Task: estimate the DD-RSH-CAM result for NaCaIrH₆ (sodium calcium iridium hydride) (space group P4/nmm, no. 129).
Answer: calculated band gap 5.88 eV

Task: estimate the HSE06+D3(BJ) result for MoCl₆ (molybdenum chloride) (space group P3̄1m, no. 162).
Answer: calculated band gap 1.82 eV

Task: estimate the HSE06 result for OsCuO₃ (osmium copper oxide) (space group R3̄, no. 148) (remark: doubtful: a missing or small moment may come from starting with too little spin, or none).
Answer: calculated band gap 0.00 eV

Q: What does HSE06 give for In2Al2AsSb3 (space group Fmm2)?
A: The calculated band gap is 1.04 eV.

Task: estimate the HSE06 result for CaOsF6 (space group R-3m) (remark: doubtful).
Answer: calculated band gap 2.14 eV

Task: estimate the MVS result for PbHg4S2Se3 (space group Imm2).
Answer: calculated band gap 0.83 eV

Task: estimate the HSE06+D3(BJ) result for HfMoS₂Te₂ (space group P3m1, no. 156).
Answer: calculated band gap 0.00 eV

Task: estimate the TASK result for AgWP₂S₆ (space group P2/c, no. 13) (remark: doubtful: a missing or small moment may come from starting with too little spin, or none).
Answer: calculated band gap 0.00 eV

Q: What does r2SCAN give for TiSi₂C₃ (space group P3m1, no. 156) (at a pressure of 6 GPa)?
A: The calculated band gap is 1.18 eV.

Q: What does r2SCAN give for Al3B4P5As2 (space group Imm2) (+1.5% biaxial strain in the (010) plane, other dimensions held)?
A: The calculated band gap is 0.28 eV.

Q: What does WC give for CsCl-type ScP?
A: The calculated band gap is 0.00 eV.
Experiment gives ScP (Fm-3m) a band gap of 1.1 eV (p to d gap).

Q: What does GW (G0W0@HSE06) give for MgBeSnPbP₄ (space group Aem2, no. 39)?
A: The calculated band gap is 0.97 eV.

Q: What does evGW@r2SCAN give for SiSn (space group P-3m1) (remark: doubtful)?
A: The calculated band gap is 0.78 eV.

Q: What does r2SCAN give for the Sc-Ga compound Sc₅Ga₃ (space group P6₃/mcm, no. 193)?
A: The calculated band gap is 0.00 eV.

Task: estimate the r2SCANh result for RbLiSnF6 (space group P312).
Answer: calculated band gap 7.62 eV

Q: What does HSE06 give for the Ru-Ni-Al compound Ru₂NiAl₂ (space group I4mm, no. 107)?
A: The calculated band gap is 0.00 eV.

Q: What does PBEsol give for ordered Al₀.₂₅In₀.₇₅S (space group Pm, no. 6)?
A: The calculated band gap is 1.23 eV.

Task: estimate the OFR2 result for B19 TiPt (space group Pmma, no. 51) ((100) in-plane biaxial strain of -2%).
Answer: calculated band gap 0.00 eV

Q: What does PBEsol give for Sc3PbO (space group Pm-3m)?
A: The calculated band gap is 0.00 eV.

Q: What does r2SCAN give for the Ir-Ru compound IrRu₅ (space group Cmmm, no. 65) (at a pressure of 6 GPa)?
A: The calculated band gap is 0.00 eV.

Q: What does HSE06 give for CsPrS₂ (cesium praseodymium sulfide) (space group R3̄m, no. 166)?
A: The calculated band gap is 0.00 eV.

Q: What does HSE06 give for LiYbTe2 (space group R-3m) (remark: 4f levels left out)?
A: The calculated band gap is 1.65 eV.

Task: estimate the PBEsol0 result for CuOCl (space group Pna2₁, no. 33).
Answer: calculated band gap 0.82 eV

Task: estimate the SOGGA11 result for CSe₂ (space group Cmce, no. 64).
Answer: calculated band gap 2.24 eV